Calculated properties

We ran LAK on r2SCAN geometries on an O atom (bonded to 3 In and 1 Zn; 3.05 Å from the defect) at an O vacancy (charge 0; the missing O was bonded to 3 In; nearest metals In at 1.6 Å, In at 1.9 Å, In at 2.1 Å, In at 3.6 Å and In at 3.6 Å) in indium zinc oxide (amorphous, 5 In per 1 Zn) (remark: such values missed their lab check; a learned potential made the glass) and found that its ¹⁷O quadrupolar coupling constant C_Q is 1.87 MHz.
When a Zn atom (neighbours O at 1.92, 2.00 and 2.06 Å; H at 1.59 Å; nearest metal Ga at 2.83 Å; 1.59 Å from the defect) at an O vacancy holding two H (charge 0; as two H on metals; the missing O was bonded to 2 Ga and 1 Zn; nearest metals Ga at 1.8 Å, Ga at 1.9 Å, Zn at 2.4 Å, Zn at 2.6 Å and Ga at 3.4 Å) in gallium zinc oxide (amorphous, 1 Ga per 1 Zn) is calculated with r²SCAN (remark: such values missed their lab check; a learned potential made the glass; includes a lasting rearrangement of the glass), the ⁶⁷Zn quadrupole coupling C_Q (eQV_zz/h) is 22.1 MHz and the quadrupolar asymmetry is 0.17.
We ran HSE on a substitutional B impurity at the P site in ordered Ga0.75Al0.25P (space group P-43m) (alloy with ordered site occupancies) (remark: not converged with the cell's size) and found that its E(0/−1) - E_VBM is 0.19 eV and its E_CBM - E(0/−1) is 2.10 eV.
When cobalt monoaluminide (space group Pm-3m) ([110] compression with full transverse and shear relaxation) is calculated with GGA-PBEsol (remark: not checked against measurements), the theoretical compressive strength at the first true-stress peak is 27.9 GPa and the nominal compressive strain at the stress maximum is 12 %.
We ran r2SCAN+rVV10 on a C atom (bonded to 3 H and C; C-C 1.52 Å) of intact adsorbed ZnEt2 on (0001) face of ruthenium with 25% of its hcp hollows filled by oxygen in a 2×2 superstructure (surface coverage 0.57 nm⁻²) (remark: at best metastable, as a reacted form is lower) and found that its shortest C–H bond is 1.09 Å, its largest bonded C–H distance is 1.13 Å and its height relative to the topmost heavy atom of the surface before adsorption is 1.7 Å.
When the reaction O-Si(NMe2)3* + NH3 → O-Si(NH2)(NMe2)2* + HNMe2 (co-reactant's ligand exchange; following O-H* + Si(NMe2)4 → O-Si(NMe2)3* + HNMe2; the grafted Si is bonded to one O of the surface) on low-cristobalite SiO2(101) carrying 4.9 single (Q³) SiOH groups per 100 Å² (1.63 nm² supercell) is calculated with transition-state theory on HSE06-D3(BJ)//r2SCAN+rVV10 with a ωB97M-V cluster correction (remark: r2SCAN+rVV10 missed its lab check on barriers; a higher saddle may lie on the way), the log_10 r for barrier crossing from the gas phase (r in s⁻¹ per unoccupied site, p = 1 Torr, T = 100 °C) is -13.4, the log_10 r for barrier crossing from the gas phase (r in s⁻¹ per unoccupied site, p = 1 Torr, T = 200 °C) is -10.5, the log_10 r for barrier crossing from the gas phase (r in s⁻¹ per unoccupied site, p = 1 Torr, T = 300 °C) is -8.6, the log_10 r for barrier crossing from the gas phase (r in s⁻¹ per unoccupied site, p = 1 Torr, T = 400 °C) is -7.2, the log10 of the first-order rate constant in s⁻¹ for barrier crossing from the adsorbed state at 100 °C is -10.7 and the log10 of the first-order rate constant in s⁻¹ for barrier crossing from the adsorbed state at 200 °C is -6.3.
When C migration by the interstitial mechanism in Ta4N3 (space group I4/mmm) (on the way C takes a site of N and pushes that atom out, in the slowest direction, along [001]) is calculated with r2SCAN+rVV10 + harmonic transition-state theory on rescaled r2SCAN geometries and vibrations (remark: not checked against measurements; a lower path may have been missed), the log10 of the diffusion coefficient in m²/s at 100 °C is -67.8, the log10 of the diffusion coefficient in m²/s at 400 °C is -39.6, the log10 of the diffusion coefficient in m²/s at 800 °C is -26.6, the activation energy for diffusion from the Arrhenius slope at 400 °C is 4.68 eV and the log10 of the diffusion pre-exponential factor D_0 (m²/s) at 400 °C is -4.6.
We ran r2SCAN+rVV10//rev-vdW-DF2 on CH3CH2I* → CH3CHI* + H* on Ir(111) precovered with 11.6 F/nm² (surface cell area 1.03 nm²) (remark: the same calculation in rev-vdW-DF2 missed its lab check on clean surfaces' barriers) and found that its energy barrier for the surface reaction from the adsorbed initial state is 0.72 eV, its reverse activation energy relative to the separately adsorbed products is 0.98 eV and its change in transition-state energy from the clean surface, with both energies relative to the gas is -1.36 eV.
When the surface step Co(CH2CHCH2)* + H* → Co* + CH3CHCH2* on the Co/Si-terminated CoSi2(110) surface is calculated with optB88-vdW//rev-vdW-DF2 (remark: the same calculation in rev-vdW-DF2 missed its lab check; the saddle is only one stage's, and another may be higher; DFT didn't follow the whole path), the E_a relative to separately adsorbed reactants is 0.66 eV.
When a 180° ferroelectric domain wall lying in the (11-20) plane of wurtzite Al0.667Lu0.333N (armchair inversion domain boundary, single random configuration of 240 sites) is calculated with HSE06 on r2SCAN+rVV10 geometries (remark: not checked against measurements), the domain wall energy density is 224 mJ/m² and the average domain wall migration barrier per unit area for a one-step advance of a flat wall is 169 mJ/m².
We ran r2SCAN+rVV10 on the reaction C2H5* + H* → C2H6(g) (recombinative desorption) at two bonded surface atoms (Al-C2H5 and N-H) on otherwise clean AlN(11-20) surface (1.07 nm² supercell) and found that its zero-point correction to the activation barrier is -0.10 eV and its zero-point contribution to the reaction energy, products at infinite separation is 0.00 eV.
When the reaction Mo(PhEt)2* → Mo(cyclo[C(CHCH3)CHCHCHCHCH])(PhEt)* + H* on Mo(110) precovered with 4.6 H per nm² (1.75 nm² cell, PhEt: ethylbenzene) is calculated with rev-vdW-DF2 (remark: this method missed its lab check on clean surfaces' barriers), the energy barrier for the surface reaction from the adsorbed initial state is 0.38 eV.